We ran SevenNet-l3i5 (machine-learned potential) on MoW6N7 [No. 8] (uniaxial strain ε = +0.5% along [010]) and found that its volume is 10.4 Å³ per atom. When Cd2AsBr [No. 156] is calculated with PET-OMAD-S+D3(BJ) (machine-learned potential), the lowest optical phonon at the zone centre (negative if imaginary) is 28.34 cm⁻¹. We ran PET-OMat-S (machine-learned potential) on InSb2Ga3N6 [P31m] and found that its lowest optical phonon at the zone centre (negative if imaginary) is 76.00 cm⁻¹. When BaSrHf2O6 [P4/mmm] is calculated with GW (G0W0 from PBE), the calculated band gap is 5.28 eV. When SrCu2O2 [I41/amd] is calculated with GGA-PBE (remark: without LO-TO splitting), the highest zone-center phonon is 579 cm⁻¹. When Al2TaTi [No. 12] (uniaxial strain ε = -1.5% along [010]) is calculated with r²SCAN, the lattice constant a is 12.02 Å, the lattice constant b is 3.935 Å, the lattice constant c is 9.143 Å, the density is 7.249 g/cm³, the mean distance to the nearest neighbour is 2.802 Å and the shortest distance from Ta to its first shell of neighbours is 2.800 Å. When ordered Ge1.5Si1.5N4 [No. 44] (+2.25% biaxial strain parallel to (100), zero out-of-plane strain) is calculated with r²SCAN, the mean distance to the nearest neighbour is 1.882 Å, the shortest distance from Si to its first shell of neighbours is 1.805 Å and the longest distance from Si to its first shell of neighbours is 1.954 Å. When Ga3P2As [No. 115] (uniaxial strain ε = +1.5% along [100]) is calculated with GGA-PBEsol, the energy relative to the unstrained cell is 1.772 meV/atom and the uniaxial stress, positive in tension is 1.876 GPa.